crystal & symmetry & case & method & remark & result \\
\hline
In$_{3}$Ga$_{5}$Se$_{6}$S$_{2}$ & P3m1 & neutral vacant indium site (site 1 of 3), relative to the pure elements, supercell of 48 atoms & r²SCAN & doubtful: it includes the strain energy of another functional's geometry & defect formation enthalpy ΔH$_{f}$ 2.34 eV \\
ScRhTe & F-43m & - & AM05 & - & average volume per atom 20.1 Å3/atom \\
Hf$_{2}$ZrVSe$_{8}$ & P2/m & - & PBEsol+DMFT & - & maximum PM-phase persistent d-shell moment 1.357 μB; largest instantaneous d-shell moment m$_{inst}$ 2.103 μB \\
LaCu$_{2}$GaSn & P4/nmm & (100) facet, 4.4-Å-thick slab & HSE & - & electronic density of states near the Fermi level (within about 0.2 eV) 0.630 states/eV per atom \\
α-molybdenum monoboride & - & (100) facet, 7.8-Å-thick slab & GGA-PBEsol & - & electronic density of states near the Fermi level (within about 0.2 eV) 0.702 states/eV per atom \\
ZrSn$_{3}$Se$_{8}$ & P2/m & 2D form, 2-layer stack & HSE06+D3 & - & ionization potential 6.64 eV \\
cotunnite hafnium dioxide & - & hafnium-site manganese, 1/8 substitution & GGA-PBEsol & - & ΔE$_{sub}$ 6.48 eV \\
Ti$_{4}$AuZnC$_{2}$ & P$\bar{6}$m2 & - & HSE & - & electronic density of states near the Fermi level (within about 0.4 eV) 0.470 states/eV per atom \\
HfZrSe$_{3}$Te & C2/m & neutral vacant selenium site (next to 2 Hf and 1 Zr), supercell size: 36 atoms & rMS-RPBEl & doubtful: the moment doesn't fit the electron count, so bands are partly filled on this k-mesh & net magnetic moment of the simulation cell (spin only) 0.536 μB; largest local magnetic moment (spin contribution) 0.047 μB \\
BaH$_{2}$O$_{7}$Br$_{2}$ & C2/c & neutral vacant bromine site, relative to the pure elements, supercell of 24 atoms & r²SCAN & - & defect formation enthalpy ΔH$_{f}$ 1.16 eV \\
MgZn2CdO4 & Pmmm & - & RPA@r2SCAN & doubtful: it includes the strain energy of another functional's geometry & MgCd$_{3}$O$_{4}$–MgZn$_{3}$O$_{4}$ mixing energy (Pmmm endmembers as reference) 36.37 meV per atom \\
CsAcS$_{2}$ & R$\bar{3}$m & (11$\bar{2}$0) facet, 11.1-Å-thick slab & GGA-PBEsol & - & electron affinity χ 1.83 eV \\
Ru$_{2}$Si & Pnma & silicon-site manganese, 1/8 substitution & LDA & doubtful: it includes the strain energy of another functional's geometry & ΔE$_{sub}$ 1.29 eV \\
WV2IrO8 & Imm2 & (100) surface, 9.8 Å film & HSE & - & calculated E$_{g}$ 0.00 eV \\
V$_{6}$B$_{3}$C & C2/m & - & GGA-PBEsol & - & electronic density of states near the Fermi level (within about 0.4 eV) 0.526 states/eV per atom; shear modulus (VRH average) 140.3 GPa; Young's modulus (Voigt–Reuss–Hill average) 355.5 GPa; highest phonon frequency at q = 0 for the cell used in the calculation 808.5 cm⁻¹; V$_{3}$C$_{2}$–V$_{3}$B$_{2}$ mixing energy (Cmcm endmembers as reference) -73.74 meV per atom; polycrystalline Poisson's ratio ν (Hill average) 0.267 \\
Li$_{2}$YO$_{6}$I & R$\bar{3}$ & - & r²SCAN & doubtful & direction-averaged hole mass m$_{h}$ (harmonic mean) 2.788 m0 \\